Computed values

- precursor complex in the gas-phase ligand metathesis of Co(CH2CHCH2)(CO)3 with AlI3 giving CoI(CO)3 and Al(CH2CHCH2)I2, spin singlet: PW6B95-D3(BJ)//ωB97X-D3(BJ) (remark: not checked against measurements) H − H(separated reactants) at 298 K -68.7 kJ/mol
- wurtzite GaN, Pb(Ga) center, charge 0, spin 1/2, about C3v symmetry, nucleus: Ga with 4 N at 1.93 to 1.96 Å, 5.26 Å from the atom with the most spin, mean of 3 alike: PBEsol on HSE06 geometries ⁶⁹Ga quadrupolar coupling constant CQ 5.60 MHz, local spin population from Voronoi analysis 0.004 electrons
- amorphous In-Ga-Zn oxide (In:Ga:Zn = 1:2:1), O atom (neighbours Ga at 1.81 Å (which has 4 O), Ga at 1.86 Å (4 O)), defect-free, quenched sample 8: LAK ΔSCF on r2SCAN geometries (remark: not checked against measurements; a learned potential made the glass) O 1s core-level shift (CLS) from the mean O binding energy in the pristine film 0.32 eV
- second intermediate in the aqueous cleavage of the B-O bond of BF2-OSi(OH)3 (a cluster model of borosilicate glass) by HF2⁻ with NH4⁺, 3 further explicit waters, etchant at 1 mol/L, its parts already together, associative path; at this point: adduct: B3LYP-D4/C-PCM B-O bond distance (bond to the leaving group) 1.518 angstrom
- intermediate of the gas-phase silylation Pt(CH3)2(cod) + SiHCl3 → Pt(SiCl3)(CH3)(cod) + CH4, singlet, whose only reacting bonds are the old Pt-C and the new Pt-Si; cod: 1,5-cyclooctadiene: ωB97X-D3(BJ) platinum–carbon distance for the bond that the reaction cleaves 2.08 angstrom, Mayer bond order (MBO) of the Pt–C bond cleaved during the reaction 0.95, hydrogen–silicon distance for the bond that the reaction cleaves 2.64 angstrom, Mayer bond order (MBO) of the H–Si bond cleaved during the reaction 0.07, Pt-Si bond distance (bond that forms during the reaction) 2.27 angstrom, Mayer bond order of the new Pt–Si bond made by the reaction 0.89
- Mn3 cluster on defective freestanding 1L-MoS2, with 1 of every 16 top-face S atoms missing, most stable cluster geometry obtained, surface reaction not included: rev-vdW-DF2 (remark: the same calculation in r2SCAN+rVV10 missed its lab check; rests on an intact structure that is metastable against reacting with the surface; the flat form isn't level) average binding energy per atom of the supported cluster, free-atom reference (positive = bound) 2.50 eV
- a-In–Ga–Zn–O with cation ratio In:Ga:Zn = 4:2:3, O atom (neighbours In at 2.08 Å (which has 5 O), Zn at 2.17 Å (4 O), In at 2.17 Å (5 O), In at 2.23 Å (6 O); 2.51 Å from the defect) at an O vacancy (charge 0; the missing O was bonded to 1 In, 1 Ga and 2 Zn; nearest metals Ga at 1.5 Å, Zn at 1.7 Å, Zn at 2.1 Å, In at 2.4 Å and Zn at 3.4 Å), smeared by 1 eV, energy axis anchored to the peak position measured for ZnO: r2SCAN with half a core hole (remark: not checked against measurements; a learned potential made the glass) X-ray absorption cross-section σ at O K-edge peak 1 of 3 1.38 Mb, X-ray absorption cross-section σ at the 2nd of 3 O K-edge peaks 0.71 Mb, maximum cross-section of the 3rd of 3 peaks in the O K-edge absorption spectrum 0.77 Mb
- indium gallium oxide (amorphous, 1 In per 2 Ga), O atom (bonded to 4 In; 3.64 Å from the defect) at an O vacancy holding two H (charge 0; as two H on metals; the missing O was bonded to 2 Ga; nearest metals Ga at 1.7 Å, Ga at 1.9 Å, Ga at 2.6 Å, In at 3.4 Å and In at 3.5 Å): DFT (r2SCAN) (remark: such values missed their lab check; a learned potential made the glass; includes a lasting rearrangement of the glass) oxygen-17 quadrupolar coupling C_Q -2.90 MHz, EFG tensor asymmetry 0.68
- indium zinc oxide (amorphous, 1 In per 5 Zn), In atom (bonded to 5 O; 3.79 Å from the defect) at interstitial H (charge -1; as a hydroxyl; nearest metals Zn at 2.4 Å, Zn at 2.6 Å, Zn at 2.7 Å, Zn at 2.9 Å and Zn at 3.0 Å): LAK on r2SCAN geometries (remark: such values missed their lab check, which had only other elements; a learned potential made the glass; it may ionize in a larger cell; metals trap two of the electrons, and in HSE06 such forms are almost never as stable as charge +1) quadrupole coupling constant C_Q of ¹¹⁵In 251 MHz
- 4H-SiC, (Ga(Si) + Ti(Si)) complex, 4H polytype, charge 0, spin 1/2, on the hexagonal site of Si and the quasi-cubic site of Si, about Cs symmetry, nucleus: Si with 4 C at 1.88 to 1.90 Å, 1.88 Å from the atom with the most spin, mean of 2 alike: DD-PBE0 on HSE06 geometries (remark: probably depends on the cell's size) local spin population from Voronoi analysis 0.009 electrons
- La2O3 (amorphous), reaction La-O + HBr → La-Br + H-O of one molecule with one La-O bond, at one 2.36 Å bond selected for low product energy, attacked La coordinated by 6 O, leaving O by 3 La, La–O–La angles of 105° and 114° to the breaking bond: r2SCAN+rVV10 (remark: this method missed its lab check on reaction energies; a learned potential made the glass; other bonds change too; the search is unsure in glasses with a metal; the molecule falls apart with no barrier; the attacked bond doesn't fully break) reaction free energy (25 °C, 1 bar of each gas) -2.28 eV, reaction free energy (400 °C, 1 bar of each gas) -1.70 eV, reaction free energy (900 °C, 1 bar of each gas) -0.95 eV
- CH3CH(CH3)NC(CH3)NC(CH3)CH3 adsorbed on Al/Cu-terminated θ-CuAl2(101): RPBE//rev-vdW-DF2 (remark: the same calculation in rev-vdW-DF2 missed its lab check) adsorption energy ΔE_ads (exothermic negative) -0.40 eV, energy of formation from CH4(g), NH3(g) and H2(g) 8.91 eV
- amorphous Ga-Zn oxide (Ga:Zn = 2:1), Zn atom (bonded to 4 O; to 3 O without the defect; 3.71 Å from the defect) at an O vacancy (charge 0; the missing O was bonded to 2 Ga and 1 Zn; nearest metals Ga at 1.6 Å, Zn at 1.8 Å, Ga at 2.3 Å, Ga at 2.5 Å and Zn at 3.4 Å): HSE06 on r2SCAN geometries (remark: such values missed their lab check; a learned potential made the glass) nuclear quadrupole coupling constant C_Q of ⁶⁷Zn 31.2 MHz
- adsorbate-free Ti(0001), Cl atom (in Cl4Mo; bonded to Mo, and to 2 Ti of the surface) of the adsorbed product of the step MoCl5 → MoCl4* + Cl*, adsorption density 0.84 nm⁻²: RPBE ΔSCF on r2SCAN+rVV10 geometries (remark: not checked against measurements; the product may have lower forms) ΔBE(Cl 2p3/2) vs. Cl bonded to H in HCl(g) (adsorbate-free surface work function Φ added) -3.36 eV
- INT3, cleavage of Si-N by the F⁻ ion in water, cluster SiF3-NHCH3 (model of SiCN), 3 further explicit waters, etchant at 1 mol/L, associative path; at this point: adduct: B3LYP-D4/C-PCM Si-N bond distance (bond to the leaving group) 1.983 angstrom, Si–O bond distance (new bond) 1.749 angstrom, angle between the newly formed bond and the leaving-group bond 89 deg
- NiCp(NO) adsorbed on Ni/Si-terminated NiSi(111) precovered with 2.6 H per nm², lateral cell area: 1.16 nm²: rev-vdW-DF2 longest intra-adsorbate C-C bond length 1.44 angstrom, internal Ni-N bond length of the adsorbate 1.92 angstrom, internal N-O bond length of the adsorbate 1.49 angstrom
- hydrolysis of the Ge-Ge bond in Ge(OH)2F-GeH3 (a cluster model of germanium) in aqueous solution, associative mechanism, in pure water, 3 extra water molecules treated explicitly: ωB97M-V/C-PCM//B3LYP-D4 (remark: this method missed its lab check; in ωB97M-V/SMD it lies below a neighboring minimum, so is no barrier from that side) ΔG(TS3, H transfer) vs. separated reactants at 25 °C 162.8 kJ/mol
- m-HfO2, (S(O) + S(O)) complex, charge +1, spin 1/2, on the O site with 3 Hf at a mean 2.08 Å and the O site with 3 Hf at a mean 2.08 Å, about C1 symmetry, nucleus: S with 4 Hf at 2.40 to 3.08 Å and 1 S at 2.54 Å, part of the defect, 2.54 Å from the atom with the most spin: DD-PBE0 on HSE06 geometries (remark: this charge is never the stable one) ³³S nuclear quadrupole coupling constant -18.2 MHz, local spin population from Voronoi analysis 0.290 electrons
- surface reaction of adsorbed ScBr2 with adsorbed H, giving adsorbed ScBr and HBr, on the mixed Sc/Si-terminated (010) face of ScSi with axes ordered c < a < b: optB88-vdW//rev-vdW-DF2 (remark: the same calculation in rev-vdW-DF2 missed its lab check; no saddle, and the path may rise further; the top lies below the separated reactants or products) Ea along the proposed path (from separately adsorbed reactants) 3.14 eV
- Al(N(CH3)2)I adsorbed on Al/Cu-terminated η2-CuAl(001) (axes b < c < a): rev-vdW-DF2 shortest interfacial Al–Cu bond, adsorbate Al to surface Cu 2.57 angstrom, nearest-neighbor distance from adsorbate Al to surface Al 2.66 angstrom, shortest interfacial N–Al bond, adsorbate N to surface Al 2.00 angstrom, internal Al-N bond length of the adsorbate 1.97 angstrom, internal C-N bond length of the adsorbate 1.49 angstrom, internal Al-I bond length of the adsorbate 2.56 angstrom
- gallium zinc oxide (amorphous, 1 Ga per 2 Zn), O atom (bonded to 1 Ga and 2 Zn; 2.96 Å from the defect) at interstitial H (charge -1; as H on metal; nearest metals Zn at 1.6 Å, Zn at 1.7 Å, Zn at 2.3 Å, Zn at 2.5 Å and Ga at 2.9 Å): LAK on r2SCAN geometries (remark: such values missed their lab check; a learned potential made the glass; usually not the lowest form at this charge) oxygen-17 quadrupolar coupling C_Q 3.27 MHz
- all-amorphous HfO2-on-In2O3 stack, In atom (bonded to 5 O at 2.08 to 2.19 Å; 2.3 Å from the defect's centre; 1.3 Å into the amorphous In2O3 from the interface) at an O vacancy (charge +2; 2.6 Å into the amorphous In2O3 from the interface) in a stack: r2SCAN ΔSCF on HSE06 geometries (remark: atoms' shifts narrowly missed their lab check; one small model of the interface; includes a wider rearrangement of the stack) In 3d chemical shift relative to the same atom in the absence of the defect 0.55 eV
- clean monoclinic ZrO2(001) slab, Cl atom (bonded to Zr of the surface) of reacted MoO2Cl2 (split into ClMoO2 (on O and Zr) and Cl (on Zr)), adsorption density 0.93 nm⁻²: r2SCAN on r2SCAN+rVV10 geometries (remark: the surface is metastable, as it has a lower form; other products may be lower) initial-state Bader charge of Cl (no core hole) -0.65 e, net Bader charge of the core-ionized chlorine atom, core-hole charge included 0.06 e, core-hole-induced increase in the adsorbate's Bader electron count (overestimates CT) 0.26
- a shorted capacitor of tetragonal (P4mm) BaTiO3 (001) between Ru(0001) electrodes, 11 cation planes thick, ending in TiO2, hcp Ru strained to fit the film, abrupt single-domain model, planes counted from the interface that the polarization points away from: r2SCAN+rVV10 (remark: not checked against measurements) Fermi-level density of states of cation layer 1 0.26 per eV per cation, Fermi-level density of states of cation layer 2 0.0052 per eV per cation, Fermi-level density of states of cation layer 3 0.055 per eV per cation, Fermi-level density of states of cation layer 4 0.0015 per eV per cation, Fermi-level density of states of cation layer 5 0.19 per eV per cation, Fermi-level density of states of cation layer 6 0.0032 per eV per cation
- gas-phase insertion MoH2(EtCp)2 + SiF2 → MoH(SiHF2)(EtCp)2: ωB97X-D3(BJ) net atomic charge of Mo in the product from Hirshfeld population analysis 0.31 e, net atomic charge of Si in the product from Hirshfeld population analysis 0.26 e
- O vacancy with added 2 H near the interface of amorphous Al2O3 on SnO(001), 1.1 Å into the a-Al2O3 from interface 1: HSE06+D3(BJ) (remark: one site in one model; not checked against measurements) binding energy (positive if bound) relative to 2 separate atoms of interstitial H 4.9 Å into the amorphous Al2O3 (Fermi level at the VBM of SnO) 0.02 eV, binding energy (positive if bound) relative to 2 separate atoms of interstitial H 4.9 Å into the amorphous Al2O3 (Fermi level at mid-gap of SnO) 0.26 eV, binding energy (positive if bound) relative to 2 separate atoms of interstitial H 4.9 Å into the amorphous Al2O3 (Fermi level at the CBM of SnO) 0.51 eV
- the reaction (Cp)* + O* → cyclo[CCHCHCHCH]* + OH* on Pt(111): optB88-vdW//rev-vdW-DF2 (remark: not checked against measurements) ΔE_rxn (species adsorbed separately) 0.85 eV
- MoOCl4* on Si-terminated Mo3Si(110) precovered with 8.9 Si*/nm², lateral cell area: 1.35 nm²: optB88-vdW//rev-vdW-DF2 (remark: the same calculation in rev-vdW-DF2 missed its lab check on clean surfaces; an adsorbed state may be short-lived; it may split as it lands) adsorption energy ΔE_ads (exothermic negative) -2.23 eV
- bare, unpassivated (101) surface of the anatase polymorph of TiO2, N atom (bonded to N and O) of intact adsorbed N2O, adsorption density 0.86 nm⁻²: HSE06 ΔSCF on r2SCAN+rVV10 geometries (remark: less sure, as electrons probably drifted into a level that the hole pulls down) binding energy Eb of the nitrogen 1s level with respect to the vacuum level of the surface without adsorbates (calibrated to one measured line) 411.78 eV
- bare Cu(111), C atom (bonded to 2 H, N and C) of intact adsorbed HNEtMe, coverage 1.14 per nm²: r2SCAN ΔSCF on r2SCAN+rVV10 geometries (remark: its lab check passed, but had no case like this; the hole is probably overscreened in this small cell) EB(C 1s) (EF = 0, calibrated to one experimental line) 285.95 eV
- alpha-Al2O3, (Zr(Al) + H(i)) complex, charge +1, spin 1/2, about C1 symmetry, nucleus: O with 4 Al at 1.88 to 2.00 Å and 1 H at 2.12 Å, 2.12 Å from the atom with the most spin: r2SCAN on HSE06 geometries (remark: this charge is never the stable one) ¹⁷O quadrupole coupling constant 2.13 MHz, local spin population from Voronoi analysis 0.034 electrons
- MgAl2O4 spinel, W(i) center: DD-RSH-CAM (remark: a lower state may be missing; spin-orbit coupling matters here, and is left out; less sure for a partly filled d or f shell; a charge may not be stable; the host's gap may be too wide; this method missed its lab check) E(0/-) - E_VBM 7.90 eV, E_CBM - E(0/-) 1.34 eV, E(-/2-) - E_VBM 8.09 eV, E_CBM - E(-/2-) 1.14 eV